DFT results

compound & symmetry & case & method & remark & result \\
\hline
Sr2HfTiO6 & P4/mcc & - & DFT-PBE & doubtful & direction-averaged hole mass m$_{h}$ (harmonic mean) 2.088 mₑ \\
Al$_{5}$In$_{3}$N$_{8}$ & Cm, #8 & - & DFT-PBEsol & - & direction-averaged hole mass m$_{h}$ (harmonic mean) 0.607 mₑ \\
β-quartz SiO$_{2}$ & - & biaxially strained by +4.5% in the (0001) plane, cell otherwise fixed & MS2 & doubtful & direction-averaged hole mass m$_{h}$ (harmonic mean) 2.782 mₑ \\
Na$_{4}$SSe & P4/mmm, #123 & +2% (001) biaxial strain & r2SCAN+D3(BJ) & - & direction-averaged hole mass m$_{h}$ (harmonic mean) 0.969 mₑ; strain energy 3.184 meV atom⁻¹; average in-plane stress (tensile positive) 1.167 GPa \\
Al$_{3}$Ga$_{2}$InN$_{6}$ & P3m1, #156 & -1% [0001] uniaxial strain & DFT-PBEsol & - & direction-averaged hole mass m$_{h}$ (harmonic mean) 0.761 mₑ; strain energy 1.176 meV atom⁻¹; longitudinal stress in uniaxial tension (+) or compression (−) -3.118 GPa \\
Sn$_{2}$Mg$_{2}$SiO$_{8}$ & C2/m, #12 & - & DFT-PBE & - & direction-averaged hole mass m$_{h}$ (harmonic mean) 2.286 mₑ \\
AgRbO & I4/mmm, #139 & - & TPSS & doubtful & direction-averaged hole mass m$_{h}$ (harmonic mean) 3.913 mₑ \\
AgLiP$_{2}$S$_{6}$ & C2, #5 & -0.5% (010) biaxial strain & PW91 & doubtful & direction-averaged hole mass m$_{h}$ (harmonic mean) 0.987 mₑ \\
Sc4InN5 & I4/mmm & -0.75% biaxial strain in the (001) plane & DFT-PBE & doubtful: the gap is so narrow that the bands may be inverted & direction-averaged hole mass m$_{h}$ (harmonic mean) 0.370 mₑ \\
AlGaB$_{2}$N$_{4}$ & Amm2, #38 & - & DFT (LDA) & - & direction-averaged hole mass m$_{h}$ (harmonic mean) 0.625 mₑ \\
AlGaZnO$_{4}$ & Imma, #74 & -2.4% (001) biaxial strain & DFT-PBEsol & - & direction-averaged hole mass m$_{h}$ (harmonic mean) 1.652 mₑ; strain energy 9.887 meV atom⁻¹; average in-plane stress (tensile positive) -6.509 GPa \\
ZrHfO$_{4}$ & P$\bar{4}$m2, #115 & - & DFT-PBE & doubtful & direction-averaged hole mass m$_{h}$ (harmonic mean) 1.547 mₑ \\
SnGeBi$_{4}$Te$_{8}$ & - & nanosheet, uniaxial strain of +3% in the sheet plane, transverse to the shortest primitive vector, no Poisson relaxation & DFT-PBE & - & direction-averaged hole mass m$_{h}$ (harmonic mean) 0.372 mₑ; strain energy 4.721 meV atom⁻¹; in-plane uniaxial stress (+ tensile, − compressive) 2.134 N/m \\
tetragonal TiBaO$_{3}$ & P4mm, #99 & -1.5% (100) biaxial strain & DFT-PBEsol & doubtful & direction-averaged hole mass m$_{h}$ (harmonic mean) 1.143 mₑ \\
HgMgAg$_{2}$As$_{2}$S$_{6}$ & P1, #1 & uniaxial strain ∥ [100]: +1.5%, transverse dimensions constant & DFT-r2SCAN & doubtful & direction-averaged hole mass m$_{h}$ (harmonic mean) 1.199 mₑ \\
GeSc$_{2}$SeTe$_{3}$ & Imm2, #44 & biaxially strained by +4.5% in the (100) plane, cell otherwise fixed & DFT-PBE & - & direction-averaged hole mass m$_{h}$ (harmonic mean) 0.292 mₑ; strain energy 31.38 meV atom⁻¹; average in-plane stress (tensile positive) 3.356 GPa \\